Calculated properties

Calculations on BiBr3 in C2/m with HSE06@PBE yield a theoretical smallest direct gap of 3.452 eV.

Calculations on Sn2SeS3 in P1 with PBEsol yield a density of 4.031 g/cm³, a mean distance to the nearest neighbour of 2.435 Å, a mean distance from S to its 2 nearest neighbours of 2.416 Å and a mean distance from Se to its 2 nearest neighbours of 2.538 Å.

Calculations on a (100)-oriented surface of BaFe2PAs in I4mm (t_film = 5.8 Å) with r2SCAN (remark: doubtful: it includes the strain energy of another functional's geometry) yield a surface energy of 1.54 J/m².

With PBEsol, we obtain for substitutional tungsten on the vanadium site (W_V) in VMoN2 in P63/mmc (substitution level 1/8) (remark: doubtful: it includes the strain energy of another functional's geometry) a substitution energy of 1.58 eV.

Calculations on Mn3Co3AsP2 in P-62m with MACE-MPA-0 (machine-learned potential) yield an elastic constant C44 of 78.59 GPa, a highest zone-centre vibration of the computed cell of 365.2 cm⁻¹ and an energy of mixing from MnCoP and MnCoAs in the P-62m structure of 22.74 meV/atom.

With r²SCAN+D4, we obtain for substitutional phosphorus on the oxygen site (P_O) in MgO (substitution level 1/16) a substitution energy of 10.29 eV.

With PET-OMAD-S+D3(BJ) (machine-learned potential), we obtain for MoSeTe in Cm a bulk modulus of 69 GPa.

Calculations on O3-NaCoO2 with HSE06 yield a theoretical smallest direct gap of 4.305 eV.